First-principles data

r2SCAN gives MgZn4Se4Te [Imm2] (-1.2% biaxial strain in the (001) plane) a cell parameter a of 4.063 Å, a lattice parameter b of 4.064 Å, a c-axis length of 29.42 Å, a crystallographic density D$_{x}$ of 4.986 g/cm³, a mean nearest-neighbour (NN) spacing of 2.488 Å and a minimum first-shell coordination distance d$_{min}$ of Zn of 2.462 Å.
r²SCAN+rVV10 gives hexagonal Ge2Bi2Te5 [P-3m1] a cell parameter a of 4.305 Å, a c-axis length of 17.49 Å, a crystallographic density D$_{x}$ of 7.107 g/cm³, a mean nearest-neighbour (NN) spacing of 3.013 Å, a minimum first-shell coordination distance d$_{min}$ of Bi of 3.046 Å and a maximum distance from Bi to its first-shell neighbors of 3.264 Å. When it is measured, a = 4.281, c = 17.265 Å (trigonal, 87 K) and the density is 7.244 g/cm³ (trigonal, calculated from lattice parameters).
HSE06 gives monoclinic Al$_{4}$PAsSb$_{2}$ [No. 8] (-3% uniaxial strain along [001]) a cell parameter a of 13.81 Å, a lattice parameter b of 4.191 Å, a c-axis length of 6.980 Å, a crystallographic density D$_{x}$ of 3.823 g/cm³, a mean nearest-neighbour (NN) spacing of 2.456 Å and a minimum first-shell coordination distance d$_{min}$ of As of 2.422 Å.
r2SCAN gives Ta2Ru [C2/m] a cell parameter a of 10.24 Å, a lattice parameter b of 3.174 Å, a c-axis length of 6.523 Å, a crystallographic density D$_{x}$ of 15.50 g/cm³, a mean nearest-neighbour (NN) spacing of 2.685 Å and a conventional-cell β of 110.6 deg.
HSE06 gives hexagonal Al$_{4}$SiC$_{4}$ a cell parameter a of 3.269 Å, a c-axis length of 21.67 Å, a crystallographic density D$_{x}$ of 3.047 g/cm³, a mean nearest-neighbour (NN) spacing of 1.934 Å, a minimum first-shell coordination distance d$_{min}$ of Al of 1.907 Å and a maximum distance from Al to its first-shell neighbors of 2.142 Å. In experiments on Al4SiC4 (P63mc), a = 3.277, c = 21.676 Å (8H, X-ray diffraction) and the density is 3.03 g/cm³ (hexagonal).
r2SCAN predicts that tetragonal Y$_{2}$Sc$_{2}$O (yttrium scandium oxide) [No. 123] (at 4 GPa) has a cell parameter a of 4.963 Å, a c-axis length of 4.222 Å, a crystallographic density D$_{x}$ of 4.531 g/cm³, a mean nearest-neighbour (NN) spacing of 2.488 Å, a minimum first-shell coordination distance d$_{min}$ of O of 2.111 Å and a maximum distance from O to its first-shell neighbors of 2.111 Å.
PBEsol predicts that CaSe2O5 [C2/c] has a cell parameter a of 8.161 Å, a lattice parameter b of 11.61 Å, a c-axis length of 6.008 Å, a crystallographic density D$_{x}$ of 3.652 g/cm³, a mean nearest-neighbour (NN) spacing of 1.780 Å and a conventional-cell β of 117.4 deg.
r²SCAN+rVV10 gives trigonal Sn$_{3}$Si$_{5}$C$_{6}$Ge$_{2}$ [No. 156] a cell parameter a of 3.285 Å, a c-axis length of 25.56 Å, a crystallographic density D$_{x}$ of 4.962 g/cm³, a mean nearest-neighbour (NN) spacing of 2.012 Å and a minimum first-shell coordination distance d$_{min}$ of Si of 1.861 Å.
HSE06 gives rhombohedral Cd$_{6}$S$_{5}$Te [No. 146] (-0.5% uniaxial strain along [1-100]) a cell parameter a of 7.331 Å, a c-axis length of 20.77 Å, a crystallographic density D$_{x}$ of 4.941 g/cm³, a mean nearest-neighbour (NN) spacing of 2.572 Å, a minimum first-shell coordination distance d$_{min}$ of Cd of 2.534 Å and a maximum distance from Cd to its first-shell neighbors of 2.788 Å.
HSE06+D3 predicts that monoclinic W$_{2}$TiS$_{5}$Te [No. 8] has a cell parameter a of 16.07 Å, a lattice parameter b of 3.246 Å, a c-axis length of 7.471 Å, a crystallographic density D$_{x}$ of 6.544 g/cm³, a mean nearest-neighbour (NN) spacing of 2.415 Å and a conventional-cell β of 113.6 deg.
PBEsol predicts that triclinic Cr$_{3}$Se$_{4}$ (chromium selenide) [No. 2] (+3% biaxial strain in the (001) plane) has a cell parameter a of 3.585 Å, a lattice parameter b of 6.445 Å, a c-axis length of 6.585 Å, a crystallographic density D$_{x}$ of 6.098 g/cm³, a mean nearest-neighbour (NN) spacing of 2.489 Å and a minimum first-shell coordination distance d$_{min}$ of Cr of 2.465 Å. In experiments on unstrained Cr3Se4 (monoclinic, NiAs-related, C2/m), the density is 5.818 g/cm³ (X-ray density, X-ray diffraction).
r2SCAN predicts that Zr4HfTaMo2C8 [C2/m] (+2% biaxial strain in the (001) plane) has a cell parameter a of 11.41 Å, a lattice parameter b of 6.584 Å, a c-axis length of 6.463 Å, a crystallographic density D$_{x}$ of 8.561 g/cm³, a mean nearest-neighbour (NN) spacing of 2.282 Å and a minimum first-shell coordination distance d$_{min}$ of Zr of 2.321 Å.